| Crystal | Space group | Theory | Result |
|---|---|---|---|
| Li3CeU3Se8 | R-3m | r²SCAN+rVV10 | magnetic moment at the Ce site 0.90 μB; magnetic moment at the U site 2.45 μB |
| Ag2B2SeS3 | C2 | r²SCAN | C11 101 GPa; C12 70.3 GPa; C13 75.5 GPa; C22 141 GPa; C23 78.3 GPa; C33 148 GPa |
| SmTeI | Pmmn | r²SCAN+rVV10 | CB effective mass mn* within the layers 0.70 mₑ; electron DOS mass mde 1.7 mₑ; effective conduction band density of states (300 K) 5.4e+19 per cm³; E_CB2 − E_CB1 0.00 eV; mh* 0.59 mₑ; hole mass mh along the layers 0.40 mₑ |
| Lu3AuO6 | P-1 | HSE | calculated VBM–CBM gap 3.53 eV |
| Al2VBr8 | C2/c | r²SCAN+U+rVV10 | average atomic basin volume of aluminum from Bader analysis 5.4 Å³; average atomic basin volume of vanadium from Bader analysis 12.4 Å³; average atomic basin volume of bromine from Bader analysis 38.1 Å³ |
| HfTi5N6 | C2/m | r²SCAN | average volume per atom 9.9 Å^3/atom |
| Mg2Ni3Zn | R-3m | r²SCAN | unscreened intraband plasma energy 4.55 eV; smallest principal Drude plasma energy ħω_p 3.94 eV; lowest-energy plasmon 12.42 eV; plasmonic quality factor −ε1/ε2 at 633 nm 0.85; solar absorptivity of the opaque material 35 %; VLT (10 nm film) 35 % |
| MgPd2Cu | I4/mmm | r²SCAN | mean atoms-in-molecules (AIM) charge on Mg 1.60 e; mean atoms-in-molecules (AIM) charge on Pd -0.84 e; mean atoms-in-molecules (AIM) charge on Cu 0.08 e |
| HfNbCoSi2 | C2/m | HSE | largest unsigned sphere-projected magnetic moment among cobalt sites 1.28 μB |
| Ba2SrO3 | P-3m1 | HSE | calculated Eg^dir 3.73 eV; bandgap calculated with spin–orbit coupling (SOC) 3.69 eV |
| CsScP2Se7 | C2 | r²SCAN+rVV10 | mean atoms-in-molecules (AIM) charge on Cs 0.84 e; mean atoms-in-molecules (AIM) charge on Sc 1.79 e; mean atoms-in-molecules (AIM) charge on P 0.53 e; mean atoms-in-molecules (AIM) charge on Se -0.53 e |
| Mg2MnO3 | P-3m1 | HSE | calculated Eg^dir 4.13 eV |